DFT results

crystal & system & method & remark & ¹⁴N Fermi contact hyperfine constant [MHz] & ¹⁴N anisotropic hyperfine constant b (A∥ = a + 2b) [MHz] & e²Qq/h (¹⁴N) [MHz] & quadrupolar asymmetry parameter η$_Q$ & atomic spin population (Voronoi partitioning) [electrons] & s contribution to the site's PAW-sphere spin magnetisation [electrons] \\
\hline
α-GaN & Ga$_{i}$–Cd$_{Ga}$ pair, charge +1, spin 1/2, about Cs symmetry, nucleus: N with 5 Ga at 2.00 to 2.17 Å, 2.02 Å from the atom with the most spin, mean of 2 alike & HSE06 & this charge is never the stable one & 34.2 & 2.80 & 0.70 & 0.32 & 0.061 & 0.011 \\